Calculated properties

1. nickel impurity at the Σ5 (310)[001] symmetric tilt boundary in fcc copper, 1.24 solute atoms per nm²: RPBE (remark: the same calculation in r2SCAN missed its lab check; the solute's site lies off the boundary plane) segregation energy from its most stable site in bulk Cu (negative if bound) (most stable site) 0.00 eV
2. gas-phase reaction Ni(CO)3(OH2) → Ni(CO)3 + H2O: ωB97M-V//PBE0-D3(BJ) (remark: this method missed its lab check) bond dissociation enthalpy at 298 K 16.9 kJ/mol, Gibbs energy of reaction at 298 K and 1 bar -17 kJ/mol, Gibbs energy of reaction at 500 K and 1 bar -41 kJ/mol, Gibbs energy of reaction at 700 K and 1 bar -65 kJ/mol
3. gas-phase reaction CH2CHOH → CH2CHO + H: a collision-limit estimate on r²SCAN-D4//PBE0-D3(BJ) with Lindemann falloff (remark: not checked against measurements) log10 of an upper bound on the rate constant in s⁻¹ (300 °C, in 100 Pa of N2) -14.5
4. a free-standing (001) film of 6 cation layers cut from β (C2/m) Ga2O3, indexed on a 12.2 × 3.0 × 5.8 Å cell, in-plane lattice relaxed, with areas as cut, bare: r²SCAN+rVV10 (remark: not checked against measurements; the k-mesh can miss a band edge) ionisation energy (mean of both faces) 8.35 eV, electron affinity (mean of both faces) 6.46 eV, calculated band gap (counting any surface states) 1.89 eV
5. Σ21 (541)[-111] symmetric tilt grain boundary in bcc Nb: r2SCAN (remark: not checked against measurements; may depend on the cell's size) work of separation to the crystal's plain, relaxed faces 3.83 J/m²
6. acetic acid attack in water that cleaves the Ga–O bond of a Ga(OH)₂(H₂O)-OGa(OH)₂(H₂O) cluster used to model Ga₂O₃, 3 further explicit waters, etchant at 1 mol/L, a path on which the metal first binds the new group: ωB97M-V/C-PCM//B3LYP-D4 (remark: this method missed its lab check; includes the metal's uptake of water; the metal may hold too few waters; forms with a further bridge, which can be much lower, were left out) Gibbs energy of the reactant complex relative to the separated reactants (25 °C) -0.9 kJ/mol, Gibbs energy of the first transition state relative to the separated reactants (Ga-O forms and H transfer, 25 °C) -2.4 kJ/mol, Gibbs energy of the intermediate relative to the separated reactants (with the bond whole and a new group other than water on the metal, 25 °C) -26.7 kJ/mol, Gibbs energy of the second transition state relative to the separated reactants (Ga-O breaks, 25 °C) 13.9 kJ/mol, Gibbs energy of the product complex relative to the separated reactants (25 °C) -2.2 kJ/mol
7. MeSH adsorbed on bare cubic TaN(100), distorted, coverage 0.65 per nm², intact: r²SCAN+rVV10 (remark: the thin slab distorts; the surface is metastable, as it has a lower form) deformation energy of the surface 0.13 eV, deformation energy of the adsorbate 0.01 eV, interaction energy of the deformed adsorbate and surface -1.25 eV, nonlocal dispersion term of the adsorption energy -0.32 eV, zero-point energy change on adsorption 0.04 eV, highest harmonic wavenumber of the adsorbate 3139 cm-1
8. bare ruthenium(0001), (cyclopentadienyl)tris(dimethylamido)hafnium adsorbed on a full inhibitor layer of hexanethiol (bound by HexSH → C6H13S* + ½ H2; 5.7 per nm²), less one molecule per cell,, 1.57 nm² cell: r²SCAN+rVV10 shortest distance from the molecule's H to an inhibitor's H 2.24 Å, height of the precursor's Hf above the undisturbed layer's top heavy atom 2.4 Å, net Bader charge of the adsorbed molecule 0.01 e